DFT results

Ruddlesden-Popper Sr3Mn2O7 was studied in r2SCAN+U, where its energy above the convex hull equals 13 meV atom⁻¹ and its mass density equals 5.56 g/cm³. The point defect Cl_S in IrPS in #198 was studied in r2SCAN with HSE06 band edges (remark: further charges may be stable), where its transition level ε(+/0) measured from the VBM equals 2.17 eV and its transition level ε(+/0) measured down from the CBM equals 0.55 eV. Within r²SCAN, a (10-1) slab of AgTiF6 in #2 (top layer half a plane of Ag, then F) is found to have a theoretical surface band gap of 1.05 eV. Within HSE06, interstitial H in NdSF in P4/nmm (remark: 4f levels left out) is found to have a transition level ε(+/0) measured from the VBM of 2.13 eV and a transition level ε(+/0) measured down from the CBM of 0.02 eV. 2H-tungsten disulphide was studied in r2SCAN+rVV10, where its energy above the convex hull equals 0.0 meV atom⁻¹, its E_coh equals 5.77 eV per atom, its mass density equals 7.58 g/cm³ and its formation energy with SOC equals -0.892 eV per atom. As measured, it has a cohesive energy of 5.71 eV per atom (heats of formation), a density of 7.5 g/cm³ (C7) and a formation enthalpy of -259.4 kJ/mol (hexagonal, 298 K). Within r2SCAN+rVV10, a random alloy of MgxZn1−xTe (x = 0.886) in #186 is found to have a mixing enthalpy ΔH_mix of 6.1 meV atom⁻¹, an interaction parameter Ω of 0.121 eV per shared site, a mass density of 3.97 g/cm³ and a (V − V_Vegard)/V_Vegard of 0.0 %. The (110) surface of V6CoGa in Pm-3 (ending in CoGa over 2 V) was studied in r²SCAN, where its electron work function equals 4.74 eV. Within HSE06, a vacancy of La next to a vacancy of O in hexagonal La2O3 in P-3m1 (remark: the host may rearrange around v_La–v_O(+1)) is found to have a μ_spin(q = +1) of 0 Bohr magnetons.